Relaxed structures from a DFT study of Ca on Al's site next to Hf on Al's site in AlN (P63mc)

They can include metastable forms and reference structures, such as a clean host or a free molecule. Learned potentials proposed many of the starting structures, and made any amorphous part.

A periodic cell (Al148CaHfN150, charge +1, net moment 1 μB), relaxed in HSE06:
300
Lattice="15.5237 0 0 -7.7618 13.4439 0 0 0 14.9044" pbc="T T T"
Al 0.016 1.805 0.015
Al 3.109 1.797 -0.001
Al 9.277 1.86 0.005
Al 12.446 1.859 0.016
Al -1.546 4.498 0.004
Al 1.556 4.48 0.004
Al 7.749 4.495 0.006
Al 10.864 4.499 0
Al -3.109 7.171 -0.001
Al -0.012 7.153 0.002
Al 3.101 7.157 0.001
Al 6.213 7.151 0.005
Al 9.312 7.171 0
Al 1.512 9.792 0.003
Al 4.682 9.795 0.033
Al 7.762 9.846 0.01
Al -4.661 9.856 -0.001
Al -3.123 12.55 0.005
Al -0.077 12.542 0.002
Al -6.188 12.554 0.017
Al 6.28 12.557 0.066
N 0.001 1.796 1.906
N 3.105 1.793 1.894
N 6.21 1.791 1.893
N 9.313 1.797 1.899
N 12.421 1.794 1.908
N -1.552 4.483 1.899
N 1.553 4.479 1.898
N 4.656 4.479 1.893
N 7.759 4.481 1.901
N 10.866 4.482 1.897
N -3.106 7.17 1.896
N -0.003 7.167 1.898
N 3.102 7.166 1.899
N 6.21 7.164 1.902
N 9.313 7.171 1.896
N 4.658 9.836 1.929
N -4.659 9.86 1.895
N -1.555 9.858 1.896
N 1.549 9.857 1.901
N 7.758 9.862 1.908
N -6.205 12.55 1.907
N -3.108 12.549 1.899
N -0.006 12.546 1.897
N 6.235 12.562 1.946
N 3.091 12.556 1.986
Al 1.558 0.9 2.49
Al 4.657 0.898 2.484
Al 7.756 0.898 2.489
Al 10.862 0.933 2.533
Al 13.979 0.907 2.517
Al 0.002 3.592 2.488
Al 3.106 3.586 2.484
Al 6.206 3.585 2.483
Al 9.311 3.596 2.49
Al 12.42 3.598 2.492
Al -1.556 6.276 2.487
Al 1.55 6.271 2.484
Al 4.655 6.269 2.484
Al 7.763 6.273 2.487
Al 10.865 6.277 2.484
Al 6.214 8.949 2.504
Al -3.108 8.961 2.483
Al -0.01 8.955 2.488
Al 3.1 8.952 2.501
Al 9.316 8.96 2.485
Al -4.653 11.648 2.489
Al -1.563 11.647 2.489
Al 1.517 11.633 2.53
Al 4.685 11.633 2.504
Al 7.778 11.649 2.516
N 1.556 0.899 4.382
N 4.658 0.897 4.379
N 7.763 0.896 4.383
N 10.865 0.902 4.41
N 13.97 0.9 4.41
N 0 3.589 4.381
N 3.105 3.586 4.379
N 6.209 3.584 4.378
N 9.314 3.585 4.383
N 12.418 3.589 4.383
N -1.555 6.275 4.381
N 1.55 6.274 4.378
N 4.656 6.271 4.377
N 7.763 6.273 4.38
N 10.866 6.275 4.379
N -3.106 8.962 4.378
N -0.003 8.962 4.381
N 3.102 8.963 4.396
N 6.21 8.96 4.397
N 9.317 8.961 4.378
N -4.654 11.65 4.382
N 1.547 11.65 4.408
N -1.552 11.651 4.382
N 4.662 11.65 4.4
N 7.765 11.652 4.407
Al 0.009 1.801 4.968
Al 3.109 1.796 4.967
Al 6.208 1.795 4.968
Al 9.306 1.798 4.982
Al 12.417 1.805 4.982
Al -1.552 4.486 4.968
Al 1.555 4.484 4.965
Al 4.657 4.481 4.967
Al 7.759 4.482 4.966
Al 10.865 4.486 4.969
Al -3.106 7.171 4.967
Al -0.001 7.169 4.967
Al 3.104 7.163 4.966
Al 6.208 7.162 4.967
Al 9.315 7.169 4.966
Al -4.656 9.857 4.967
Al -1.556 9.857 4.968
Al 1.545 9.852 4.98
Al 4.657 9.857 4.985
Al 7.768 9.851 4.969
Al -3.104 12.55 4.966
Al 3.108 12.544 4.986
Al 6.209 12.546 4.991
Al -6.199 12.553 4.968
Al -0.008 12.551 4.981
N 0.011 1.802 6.858
N 3.109 1.796 6.863
N 6.209 1.794 6.863
N 9.31 1.795 6.873
N 12.413 1.803 6.87
N -1.553 4.484 6.863
N 1.555 4.483 6.86
N 4.658 4.481 6.863
N 7.76 4.481 6.86
N 10.865 4.485 6.863
N -3.106 7.171 6.863
N -0.001 7.17 6.861
N 3.105 7.163 6.856
N 6.208 7.163 6.858
N 9.315 7.17 6.862
N -4.657 9.858 6.862
N -1.555 9.858 6.862
N 1.544 9.858 6.868
N 4.656 9.865 6.89
N 7.77 9.851 6.856
N 3.11 12.545 6.893
N 6.206 12.547 6.906
N -6.197 12.555 6.859
N -3.102 12.551 6.86
N -0.003 12.55 6.872
Al 1.56 0.902 7.445
Al 4.659 0.898 7.448
Al 13.977 0.924 7.421
Al 0.004 3.596 7.444
Al 3.106 3.588 7.448
Al 6.209 3.586 7.449
Al 9.312 3.592 7.447
Al -1.554 6.277 7.448
Al 1.551 6.274 7.447
Al 4.656 6.272 7.45
Al 7.762 6.272 7.445
Al 10.866 6.277 7.449
Al -3.106 8.962 7.449
Al 3.093 8.951 7.438
Al 6.22 8.952 7.437
Al 9.319 8.958 7.45
Al -4.648 11.65 7.443
Al -1.556 11.649 7.447
Al 7.787 11.64 7.419
Al 7.756 0.899 7.453
Al 10.863 0.903 7.457
Al 12.417 3.598 7.451
Al -0.007 8.959 7.451
Al 1.544 11.648 7.457
Al 4.649 11.647 7.498
N 1.556 0.9 9.344
N 4.657 0.897 9.346
N 7.757 0.899 9.348
N 13.983 0.94 9.31
N 0.002 3.599 9.34
N 3.104 3.587 9.346
N 6.208 3.586 9.346
N 9.313 3.597 9.339
N 12.418 3.598 9.347
N -1.557 6.276 9.344
N 1.546 6.271 9.34
N 4.655 6.273 9.348
N 7.767 6.27 9.338
N 10.866 6.277 9.346
N 3.081 8.942 9.318
N 6.234 8.944 9.32
N -3.108 8.961 9.346
N -0.011 8.958 9.345
N 9.318 8.96 9.349
N -4.646 11.647 9.338
N -1.561 11.646 9.34
N 7.802 11.638 9.31
N 10.864 0.914 9.354
N 1.537 11.645 9.353
N 4.668 11.657 9.467
Al 6.284 12.592 9.78
Al 0.017 1.817 9.916
Al 3.111 1.798 9.931
Al 6.205 1.797 9.934
Al 9.297 1.813 9.924
Al 12.424 1.809 9.912
Al -1.55 4.49 9.928
Al 1.555 4.487 9.929
Al 4.657 4.481 9.933
Al 7.759 4.485 9.929
Al 10.862 4.489 9.929
Al -3.107 7.171 9.93
Al -0.003 7.166 9.929
Al 3.096 7.157 9.937
Al 6.216 7.155 9.931
Al 9.313 7.167 9.929
Al 1.546 9.843 9.922
Al 4.654 9.766 9.912
Al -4.655 9.857 9.929
Al -1.558 9.856 9.931
Al 7.764 9.851 9.918
Al -3.103 12.549 9.927
Al -0.023 12.55 9.925
Al -6.183 12.551 9.913
Al 3.044 12.58 9.968
N 4.654 9.559 11.746
N 6.61 12.782 11.687
N 0.039 1.837 11.821
N 3.113 1.798 11.83
N 6.202 1.797 11.833
N 12.431 1.803 11.819
N 9.27 1.852 11.817
N -1.551 4.486 11.828
N 1.554 4.477 11.828
N 4.656 4.472 11.83
N 7.756 4.482 11.825
N 10.863 4.489 11.831
N 3.074 7.113 11.832
N 6.236 7.108 11.825
N -3.109 7.17 11.829
N -0.009 7.16 11.828
N 9.313 7.168 11.83
N 1.543 9.835 11.82
N -4.663 9.858 11.831
N -1.563 9.854 11.831
N 7.747 9.863 11.831
N -6.153 12.563 11.815
N -3.111 12.553 11.824
N -0.071 12.554 11.818
N 2.895 12.669 11.858
Ca 4.809 11.651 12.218
Al 1.574 0.91 12.417
Al 4.658 0.898 12.415
Al 7.751 0.9 12.404
Al 10.817 0.986 12.365
Al 14.014 1.035 12.447
Al 0.011 3.62 12.422
Al 3.107 3.588 12.415
Al 6.208 3.587 12.415
Al 9.299 3.617 12.417
Al 12.416 3.612 12.413
Al -1.56 6.278 12.416
Al 1.535 6.257 12.422
Al 4.654 6.262 12.41
Al 7.773 6.255 12.422
Al 10.866 6.28 12.417
Al -0.015 8.947 12.411
Al 3.088 8.899 12.409
Al 6.215 8.877 12.414
Al -3.111 8.956 12.417
Al 9.315 8.951 12.416
Al -4.627 11.645 12.42
Al -1.584 11.644 12.415
Al 1.456 11.632 12.361
Al 7.91 11.619 12.449
N 1.552 0.897 14.317
N 4.655 0.894 14.316
N 7.768 0.891 14.316
N 13.971 0.902 14.326
N 10.869 1.065 14.275
N -0.001 3.588 14.319
N 3.102 3.584 14.315
N 6.209 3.585 14.316
N 9.301 3.625 14.316
N 12.43 3.62 14.312
N -1.56 6.275 14.313
N 1.543 6.268 14.322
N 4.655 6.271 14.315
N 7.765 6.274 14.32
N 10.864 6.282 14.314
N -0.03 8.932 14.312
N 6.227 8.934 14.318
N -3.117 8.959 14.314
N 3.098 8.958 14.323
N 9.311 8.963 14.314
N -4.662 11.649 14.316
N -1.597 11.641 14.315
N 1.404 11.562 14.272
N 7.791 11.65 14.321
N 4.774 11.598 14.478
Hf 3.08 12.557 14.839
Al 6.204 1.796 14.9
Al 4.655 4.479 14.9
Al -1.569 9.849 14.902

A periodic cell (Al148CaHfN150), relaxed in HSE06:
300
Lattice="15.5237 0 0 -7.7618 13.4439 0 0 0 14.9044" pbc="T T T"
Al 0.008 1.798 0.002
Al 3.104 1.796 0.002
Al 6.2 1.804 0.001
Al 12.455 1.866 0.008
Al -1.544 4.498 0.004
Al 1.554 4.48 0.002
Al 4.655 4.481 0
Al 7.75 4.497 0.003
Al 10.866 4.498 0
Al -3.106 7.171 -0.001
Al -0.014 7.151 0.003
Al 3.11 7.158 0.001
Al 6.216 7.153 0.003
Al -4.658 9.858 -0.001
Al 7.776 9.852 0
Al -6.192 12.548 0.004
Al -3.128 12.546 0.003
Al 6.29 12.544 0.008
N 1.549 9.563 1.8
N -0.258 12.694 1.8
N 3.358 12.694 1.821
N 0.005 1.796 1.897
N 3.097 1.798 1.897
N 6.175 1.846 1.895
N 9.313 1.794 1.895
N 12.452 1.846 1.898
N -1.551 4.481 1.899
N 1.552 4.473 1.897
N 4.655 4.481 1.896
N 7.761 4.488 1.901
N 10.864 4.486 1.9
N -0.03 7.111 1.897
N 3.134 7.115 1.895
N -3.111 7.168 1.899
N 6.214 7.167 1.901
N 9.313 7.17 1.896
N -4.662 9.856 1.899
N -1.551 9.86 1.896
N 4.657 9.858 1.895
N 7.764 9.856 1.9
N -6.21 12.55 1.899
N -3.172 12.552 1.897
N 6.272 12.551 1.898
Al 1.554 0.897 2.484
Al 4.649 0.901 2.478
Al 7.707 0.931 2.479
Al 13.982 0.903 2.486
Al 10.91 0.962 2.499
Al 0.001 3.587 2.484
Al 3.105 3.586 2.483
Al 6.2 3.606 2.491
Al 9.311 3.592 2.49
Al 12.426 3.613 2.497
Al -1.568 6.259 2.493
Al 1.552 6.266 2.478
Al 4.67 6.256 2.491
Al 7.766 6.277 2.489
Al 10.862 6.279 2.485
Al -0.012 8.898 2.477
Al 3.107 8.899 2.479
Al -3.104 8.964 2.482
Al 6.213 8.957 2.49
Al 9.316 8.958 2.485
Al -4.678 11.646 2.493
Ca 1.521 11.634 2.5
Al 7.789 11.645 2.497
Al -1.615 11.675 2.477
Al 4.735 11.657 2.499
N 1.551 0.896 4.382
N 4.655 0.898 4.381
N 7.758 0.897 4.389
N 10.87 0.899 4.394
N 13.969 0.896 4.387
N -0.002 3.585 4.382
N 3.105 3.586 4.382
N 6.208 3.591 4.388
N 9.314 3.583 4.387
N 12.418 3.59 4.392
N -1.559 6.271 4.389
N 1.552 6.273 4.381
N 4.661 6.271 4.388
N 7.763 6.275 4.385
N 10.864 6.275 4.382
N -3.105 8.963 4.382
N 0.002 8.959 4.388
N 3.103 8.96 4.389
N 6.207 8.964 4.387
N 9.313 8.961 4.382
N -4.663 11.648 4.389
N 7.765 11.649 4.392
N -1.555 11.656 4.388
N 4.661 11.654 4.394
N 1.554 11.653 4.717
Al 0.002 1.794 4.968
Al 3.104 1.794 4.965
Al 6.206 1.796 4.969
Al 9.31 1.788 4.978
Al 12.421 1.798 4.981
Al -1.551 4.482 4.974
Al 1.552 4.482 4.965
Al 4.655 4.481 4.972
Al 7.76 4.483 4.97
Al 10.864 4.484 4.971
Al -3.107 7.172 4.968
Al -0.002 7.167 4.969
Al 3.105 7.166 4.969
Al 6.209 7.169 4.97
Al 9.314 7.171 4.97
Al 1.551 9.839 5.043
Al -4.657 9.857 4.968
Al -1.548 9.862 4.967
Al 4.65 9.859 4.978
Al 7.763 9.856 4.971
Al -6.208 12.55 4.974
Al -3.109 12.548 4.969
Al 6.214 12.548 4.981
Al -0.018 12.558 5.043
Al 3.12 12.557 5.047
N 0.001 1.794 6.864
N 3.102 1.794 6.863
N 6.203 1.8 6.867
N 9.316 1.791 6.882
N 12.42 1.799 6.88
N -1.551 4.48 6.868
N 1.552 4.48 6.863
N 4.654 4.481 6.867
N 7.761 4.483 6.866
N 10.865 4.485 6.866
N -3.108 7.17 6.865
N -0.004 7.162 6.867
N 3.108 7.162 6.867
N 6.21 7.169 6.866
N 9.314 7.171 6.866
N 1.551 9.817 6.934
N -4.66 9.858 6.865
N -1.554 9.859 6.87
N 4.656 9.862 6.882
N 7.763 9.857 6.866
N -3.114 12.549 6.867
N 6.215 12.547 6.88
N -6.21 12.55 6.868
N -0.037 12.569 6.934
N 3.143 12.571 6.938
Al 4.653 0.898 7.448
Al 9.313 3.591 7.449
Al -1.556 6.272 7.449
Al 1.551 6.271 7.448
Al -3.108 8.962 7.448
Al 6.213 8.96 7.449
Al -4.661 11.65 7.449
Al 1.553 11.652 7.404
Al 1.553 0.898 7.45
Al 7.75 0.911 7.472
Al 10.872 0.908 7.487
Al 13.976 0.9 7.451
Al 0.001 3.586 7.45
Al 3.103 3.585 7.45
Al 6.206 3.589 7.45
Al 12.419 3.593 7.451
Al 4.658 6.27 7.45
Al 7.762 6.275 7.45
Al 10.865 6.276 7.452
Al -0.012 8.949 7.469
Al 3.111 8.946 7.472
Al 9.315 8.961 7.452
Al -1.571 11.649 7.469
Al 7.768 11.649 7.451
Al 4.669 11.652 7.487
N 1.552 0.898 9.348
N 4.652 0.899 9.345
N 13.978 0.901 9.346
N 0.001 3.585 9.348
N 3.103 3.585 9.348
N 6.207 3.589 9.347
N 9.313 3.596 9.343
N 12.418 3.593 9.346
N -1.557 6.273 9.344
N 1.551 6.27 9.345
N 4.659 6.271 9.347
N 7.763 6.275 9.346
N 10.865 6.276 9.348
N -3.112 8.959 9.344
N 6.218 8.958 9.343
N 9.314 8.961 9.348
N -4.661 11.649 9.344
N 7.768 11.648 9.346
N 7.754 0.909 9.362
N 10.868 0.902 9.393
N -0.013 8.954 9.36
N 3.111 8.951 9.362
N -1.567 11.646 9.36
N 1.555 11.654 9.354
N 4.662 11.651 9.393
Al 0.005 1.796 9.935
Al 3.103 1.794 9.935
Al 6.198 1.799 9.935
Al 9.301 1.81 9.926
Al 12.434 1.806 9.927
Al -1.55 4.485 9.93
Al 1.553 4.481 9.935
Al 4.655 4.481 9.933
Al 7.758 4.486 9.93
Al 10.866 4.487 9.932
Al -3.107 7.17 9.932
Al -0.003 7.161 9.931
Al 3.104 7.158 9.935
Al 6.211 7.166 9.93
Al 9.314 7.171 9.934
Al 4.665 9.84 9.926
Al -4.659 9.858 9.932
Al -1.564 9.853 9.932
Al 1.548 9.853 9.913
Al 7.765 9.857 9.932
Al -6.206 12.549 9.93
Al -0.008 12.548 9.913
Al -3.115 12.551 9.931
Al 6.228 12.556 9.927
Al 3.096 12.543 9.953
N 0.004 1.796 11.834
N 3.102 1.795 11.832
N 6.197 1.8 11.827
N 9.297 1.817 11.812
N 12.442 1.812 11.817
N -1.547 4.485 11.825
N 1.553 4.479 11.832
N 4.654 4.48 11.829
N 7.756 4.487 11.826
N 10.866 4.485 11.83
N -3.107 7.169 11.829
N -0.001 7.154 11.821
N 3.104 7.157 11.827
N 6.211 7.163 11.826
N 9.313 7.17 11.831
N 1.546 9.841 11.819
N 4.669 9.833 11.812
N -4.659 9.859 11.829
N -1.564 9.853 11.82
N 7.764 9.858 11.83
N -6.205 12.552 11.825
N -3.12 12.556 11.821
N -0.02 12.552 11.819
N 6.237 12.559 11.817
N 3.101 12.547 11.93
Al 10.866 0.97 12.348
Al 4.72 11.615 12.348
Al 1.556 0.897 12.418
Al 4.652 0.898 12.419
Al 7.752 0.908 12.395
Al 13.98 0.902 12.415
Al 0.001 3.589 12.418
Al 3.104 3.586 12.418
Al 6.205 3.589 12.416
Al 9.306 3.605 12.416
Al 12.426 3.604 12.414
Al -1.555 6.273 12.415
Al 1.55 6.27 12.419
Al 4.658 6.269 12.416
Al 7.761 6.274 12.417
Al 10.866 6.278 12.418
Al -0.019 8.943 12.395
Al 3.109 8.949 12.395
Al 6.222 8.947 12.416
Al -3.11 8.96 12.42
Al 9.317 8.961 12.418
Al -1.58 11.645 12.395
Al 1.49 11.616 12.393
Al 7.781 11.649 12.414
Al -4.659 11.651 12.415
N 10.871 1.085 14.243
N 4.822 11.562 14.243
N 1.553 0.896 14.317
N 4.654 0.897 14.318
N 7.763 0.922 14.283
N 13.966 0.894 14.32
N -0.001 3.587 14.317
N 3.104 3.586 14.316
N 6.207 3.594 14.311
N 9.302 3.626 14.313
N 12.431 3.627 14.308
N -1.561 6.271 14.309
N 1.551 6.272 14.318
N 4.663 6.269 14.311
N 7.765 6.276 14.314
N 10.865 6.281 14.315
N -0.046 8.919 14.277
N 6.238 8.932 14.313
N -3.116 8.957 14.316
N 3.127 8.952 14.283
N 9.319 8.959 14.315
N -4.664 11.646 14.309
N -1.613 11.635 14.277
N 1.41 11.57 14.322
N 7.803 11.642 14.308
Hf 3.143 12.57 14.759
Al 9.276 1.856 14.901
Al 9.315 7.171 14.902
Al 1.515 9.741 14.886
Al 4.693 9.796 14.901
Al -1.562 9.854 14.894
Al -0.121 12.575 14.886

A periodic cell (Al148CaHfN150, charge -1, net moment 1 μB), relaxed in HSE06:
300
Lattice="15.5237 0 0 -7.7618 13.4439 0 0 0 14.9044" pbc="T T T"
Al 0.004 1.798 0.005
Al 3.103 1.795 0.003
Al 6.201 1.805 0.001
Al 9.289 1.838 0
Al 12.434 1.846 0.011
Al -1.545 4.497 0.004
Al 1.552 4.478 0.004
Al 4.655 4.479 0.002
Al 7.749 4.497 0.003
Al 10.865 4.492 0
Al -3.103 7.172 0
Al -0.003 7.168 0.006
Al 6.204 7.166 0.006
Al 9.312 7.172 0
Al 1.588 9.806 0.009
Al 4.615 9.839 0.032
Al -4.657 9.858 -0.001
Al 7.756 9.853 0.002
Al -6.19 12.548 0.006
Al -3.129 12.546 0.004
Al 6.297 12.549 0.004
N 1.534 9.516 1.827
N -0.238 12.685 1.796
N 0.008 1.796 1.9
N 3.099 1.795 1.898
N 6.179 1.841 1.897
N 9.311 1.805 1.903
N 12.465 1.87 1.902
N -1.548 4.484 1.9
N 1.553 4.47 1.9
N 4.658 4.475 1.899
N 7.76 4.489 1.903
N 10.864 4.491 1.903
N -0.037 7.099 1.9
N 3.138 7.104 1.895
N -3.112 7.168 1.901
N 6.218 7.161 1.907
N 9.313 7.17 1.899
N 4.673 9.843 1.941
N -4.661 9.856 1.899
N -1.554 9.857 1.897
N 7.77 9.854 1.904
N -6.202 12.549 1.902
N 6.287 12.548 1.897
N -3.163 12.55 1.899
N 3.408 12.755 1.859
Ca 1.585 11.616 2.436
Al 1.555 0.896 2.484
Al 4.654 0.898 2.477
Al 7.719 0.923 2.474
Al 13.977 0.901 2.481
Al 10.921 0.986 2.501
Al 0 3.586 2.484
Al 3.106 3.584 2.483
Al 6.204 3.601 2.491
Al 9.31 3.594 2.489
Al 12.43 3.622 2.497
Al -1.57 6.257 2.493
Al 1.551 6.267 2.476
Al 4.673 6.253 2.491
Al 7.766 6.275 2.489
Al 10.862 6.28 2.487
Al -0.022 8.886 2.483
Al 3.109 8.892 2.484
Al -3.104 8.964 2.48
Al 6.221 8.951 2.498
Al 9.318 8.958 2.485
Al -4.671 11.645 2.493
Al 7.794 11.643 2.496
Al -1.597 11.672 2.472
Al 4.734 11.662 2.499
N 1.553 0.895 4.384
N 4.656 0.897 4.38
N 7.76 0.899 4.387
N 10.873 0.915 4.403
N 13.972 0.897 4.387
N -0.002 3.585 4.384
N 3.106 3.584 4.383
N 6.211 3.59 4.389
N 9.314 3.589 4.389
N 12.42 3.596 4.395
N -1.56 6.269 4.392
N 1.552 6.27 4.382
N 4.664 6.267 4.39
N 7.766 6.274 4.387
N 10.865 6.276 4.386
N -3.106 8.962 4.382
N -0.006 8.952 4.395
N 3.108 8.951 4.398
N 6.219 8.957 4.398
N 9.317 8.96 4.384
N -4.66 11.647 4.39
N 7.771 11.648 4.394
N -1.554 11.654 4.384
N 4.672 11.653 4.402
N 1.56 11.65 4.678
Al 0.002 1.793 4.965
Al 3.106 1.792 4.965
Al 6.209 1.794 4.966
Al 9.312 1.791 4.974
Al 12.424 1.802 4.98
Al -1.55 4.483 4.976
Al 1.553 4.48 4.964
Al 4.657 4.478 4.972
Al 7.762 4.483 4.971
Al 10.865 4.485 4.973
Al -3.106 7.172 4.97
Al -0.003 7.164 4.969
Al 3.107 7.162 4.969
Al 6.212 7.166 4.972
Al 9.315 7.171 4.972
Al 1.551 9.841 5.022
Al -4.655 9.856 4.969
Al -1.549 9.861 4.964
Al 4.656 9.857 4.969
Al 7.767 9.855 4.973
Al -6.205 12.549 4.973
Al -3.104 12.547 4.965
Al 6.218 12.548 4.98
Al -0.007 12.552 5.019
Al 3.122 12.56 5.022
N 0.003 1.794 6.863
N 3.103 1.793 6.863
N 6.203 1.8 6.864
N 9.315 1.794 6.878
N 12.424 1.801 6.879
N -1.551 4.48 6.871
N 1.552 4.477 6.863
N 4.655 4.478 6.867
N 7.761 4.483 6.868
N 10.866 4.485 6.87
N -3.107 7.169 6.868
N -0.004 7.159 6.867
N 3.108 7.157 6.867
N 6.212 7.166 6.868
N 9.314 7.17 6.869
N 1.551 9.82 6.919
N -4.659 9.857 6.867
N -1.556 9.858 6.866
N 4.659 9.86 6.877
N 7.768 9.857 6.868
N -3.114 12.549 6.864
N 6.22 12.549 6.88
N -6.207 12.55 6.868
N -0.033 12.567 6.917
N 3.142 12.57 6.921
Al 4.655 0.897 7.446
Al 13.976 0.901 7.45
Al 1.551 6.269 7.447
Al 4.66 6.268 7.45
Al 6.214 8.959 7.445
Al -4.659 11.65 7.449
Al 7.771 11.648 7.45
Al 1.556 11.652 7.395
Al 1.553 0.898 7.45
Al 7.753 0.909 7.461
Al 10.873 0.906 7.476
Al 0.002 3.585 7.451
Al 3.103 3.584 7.45
Al 6.208 3.587 7.45
Al 9.314 3.589 7.452
Al 12.42 3.592 7.455
Al -1.555 6.272 7.452
Al 7.763 6.274 7.455
Al 10.866 6.276 7.455
Al -0.01 8.949 7.459
Al 3.11 8.947 7.458
Al -3.106 8.962 7.451
Al 9.316 8.961 7.456
Al -1.568 11.649 7.459
Al 4.668 11.652 7.474
N 1.552 0.897 9.347
N 4.652 0.898 9.342
N 7.755 0.913 9.35
N 13.977 0.904 9.342
N 0 3.585 9.348
N 3.103 3.584 9.347
N 6.208 3.589 9.346
N 9.313 3.595 9.346
N 12.418 3.591 9.35
N -1.557 6.272 9.347
N 1.548 6.267 9.341
N 4.662 6.269 9.344
N 3.11 8.948 9.347
N -3.111 8.959 9.346
N -0.013 8.953 9.349
N 6.219 8.956 9.338
N -4.661 11.648 9.344
N -1.569 11.644 9.348
N 7.771 11.646 9.343
N 1.554 11.655 9.339
N 10.867 0.901 9.379
N 7.763 6.275 9.35
N 10.865 6.275 9.351
N 9.314 8.961 9.352
N 4.662 11.652 9.379
Al 0.003 1.796 9.937
Al 3.103 1.793 9.935
Al 6.2 1.798 9.932
Al 9.306 1.805 9.928
Al 12.428 1.801 9.932
Al -1.551 4.484 9.935
Al 1.552 4.481 9.936
Al 4.656 4.481 9.934
Al 7.759 4.484 9.935
Al 10.865 4.485 9.937
Al -3.106 7.17 9.937
Al -0.002 7.165 9.934
Al 3.104 7.157 9.926
Al 6.21 7.169 9.936
Al 9.313 7.17 9.939
Al 4.663 9.84 9.916
Al -4.658 9.858 9.936
Al -1.559 9.854 9.932
Al 1.549 9.852 9.902
Al 7.761 9.855 9.937
Al -6.206 12.548 9.932
Al 3.096 12.544 9.948
Al -3.113 12.55 9.929
Al -0.011 12.551 9.897
Al 6.229 12.556 9.916
N 0.003 1.796 11.834
N 3.101 1.795 11.832
N 6.194 1.802 11.823
N 9.301 1.812 11.813
N 12.434 1.805 11.822
N -1.549 4.484 11.828
N 1.551 4.477 11.832
N 4.653 4.479 11.828
N 7.756 4.487 11.829
N 10.865 4.484 11.834
N 3.103 7.147 11.811
N -3.107 7.17 11.832
N 0 7.159 11.823
N 6.208 7.168 11.831
N 9.312 7.17 11.835
N 1.548 9.841 11.795
N 4.665 9.832 11.794
N -4.66 9.858 11.833
N -1.559 9.853 11.821
N 7.757 9.856 11.836
N -6.204 12.551 11.825
N -3.122 12.556 11.818
N -0.035 12.563 11.788
N 6.246 12.564 11.798
N 3.101 12.541 11.908
Al 4.725 11.619 12.33
Al 1.553 0.896 12.42
Al 4.652 0.897 12.419
Al 7.751 0.908 12.394
Al 13.976 0.899 12.418
Al 10.862 0.951 12.39
Al 0 3.588 12.422
Al 3.103 3.586 12.42
Al 6.205 3.589 12.419
Al 9.307 3.598 12.423
Al 12.423 3.597 12.42
Al -1.552 6.276 12.42
Al 1.551 6.271 12.42
Al 4.655 6.27 12.418
Al 7.758 6.277 12.423
Al 10.866 6.277 12.423
Al 3.106 8.943 12.383
Al -3.105 8.962 12.424
Al -0.004 8.953 12.414
Al 6.204 8.956 12.438
Al 9.312 8.962 12.424
Al -1.577 11.648 12.395
Al 1.475 11.624 12.369
Al -4.659 11.651 12.418
Al 7.778 11.65 12.416
N 1.341 11.591 14.245
N 4.878 11.567 14.197
N 1.553 0.897 14.319
N 4.651 0.898 14.318
N 7.751 0.932 14.28
N 13.971 0.9 14.321
N 10.859 1.061 14.271
N -0.001 3.586 14.319
N 3.103 3.583 14.317
N 6.205 3.594 14.313
N 9.297 3.625 14.318
N 12.431 3.622 14.311
N -1.556 6.276 14.312
N 1.548 6.261 14.318
N 4.664 6.259 14.312
N 7.759 6.281 14.318
N 10.865 6.281 14.319
N -0.014 8.936 14.291
N 3.124 8.901 14.25
N 6.205 8.948 14.334
N -3.11 8.959 14.318
N 9.313 8.96 14.319
N -4.664 11.647 14.31
N -1.627 11.638 14.275
N 7.814 11.645 14.309
Hf 3.156 12.445 14.783
Al 3.107 7.148 14.901
Al -1.542 9.857 14.893
Al -0.123 12.58 14.87
